First-principles data

compound & symmetry & case & theory & result & observed \\
\hline
CsIF & I4/mmm & - & r2SCAN & enthalpy of formation -1.94 eV/atom & - \\
NaLiGeO$_{3}$ & C2 & - & a switching path (energies and Berry phases in r2SCAN) & ideal polarisation reversal field 42.7 MV/cm & - \\
Rb$_{3}$Sr$_{2}$Pd$_{10}$Tl$_{5}$ & C2/m & - & r2SCAN & D$_{calc}$ 7.75 g/cc; decomposition energy ΔE$_{d}$ (compound minus competing phases) 40 meV atom⁻¹; cohesive energy E$_{c}$ 3.17 eV/atom; total density of states (TDOS) at E$_{F}$ 0.37 per eV per atom & - \\
MgIn$_{2}$Te$_{4}$ (magnesium indium telluride) & I$\bar{4}$2m & - & r2SCAN+rVV10 & D$_{calc}$ 5.17 g/cc; decomposition energy ΔE$_{d}$ (compound minus competing phases) -7 meV atom⁻¹; cohesive energy E$_{c}$ 3.05 eV/atom & density 5.39 g/cm³ (β-Cu2HgI4 type) \\
NiSnF$_{4}$ & Fdd2 & - & r2SCAN+U & computed minimum direct energy gap 3.34 eV & - \\
LuCuTeSe & P3m1 & - & r2SCAN & enthalpy of formation -1.16 eV/atom & - \\
KCrSe & P4/nmm & - & r2SCAN & D$_{calc}$ 3.80 g/cc; decomposition energy ΔE$_{d}$ (compound minus competing phases) 182 meV atom⁻¹; cohesive energy E$_{c}$ 3.04 eV/atom & - \\
CaIr$_{2}$As$_{2}$ & I4/mmm & spin-restricted & r2SCAN & enthalpy of formation -0.63 eV/atom & - \\
KCuO & I4/mmm & - & HSE06 & computed minimum direct energy gap 2.87 eV; D$_{calc}$ 3.27 g/cc & KCuO (KAgO type, I-4m2): density 3.32 g/cm³ (X-ray density) \\
OsTa$_{2}$S$_{2}$ & I4/mmm & - & r2SCAN+rVV10 & mean atomic volume 16.6 Å³/atom & - \\
Cs2Sr2BiAs & P4mm & - & r2SCAN+rVV10 & magnetization M 0.00 μB per atom & - \\
Cs$_{2}$TlCrF$_{6}$ & Fm$\bar{3}$m & - & PBE & enthalpy of formation -2.61 eV/atom & - \\
BaNi$_{2}$Si$_{4}$ & I4/mmm & - & r2SCAN & magnetization M 0.00 μB per atom & - \\
Al$_{2}$Si$_{3}$O$_{8}$F$_{2}$ & Cm & - & r2SCAN & magnetization M 0.00 μB per atom & - \\
KSb & P2$_{1}$/c & - & HSE06 & computed minimum direct energy gap 1.21 eV & band gap 0.9 eV \\
CrO$_{2}$Cl$_{2}$ & Fmm2 & - & PBE & mean atomic volume 33.0 Å³/atom & - \\